With r2SCAN with a full core hole, we obtain for an O atom (neighbours Ga at 1.85 Å (which has 4 O), Ga at 1.93 Å (5 O), In at 2.09 Å (4 O)) in amorphous InGaZnO4 (defect-free, quenched sample 7, 1 eV broadening, energy scale calibrated to ZnO's measured peak) (remark: not checked against measurements; a learned potential made the glass) a cross section at the 1st of 2 maxima in the O K-edge NEXAFS spectrum of 1.07 Mb and an O K-edge XANES peak height (absolute cross section, 2nd of 2 peaks) of 0.39 Mb.